Simulation summary

crystal, space group, case, theory, result
TmNi₄In, "F4̄3m, no. 216", (100) facet, RPBE, non-dissociative CO adsorption energy with the RPBE functional -1.64 eV
"GeHMe2(NEt2), 120 °C", -, -, B3LYP-D3(BJ), E_TS(oxide) -0.08 eV; energy of reaction on the oxide -0.64 eV
F at a three-coordinated site adjacent to Ti in HfO₂ (Δμ(O) = −4.5 eV), -, -, HSE06, thermal trap depth (1st electron) 2.44 eV; E_relax for the first trapped electron 1.02 eV; binding energy E_b 0.0702 eV
PdBi, "Cmcm, no. 63", (111) facet, r²SCAN, work function Φ 4.30 eV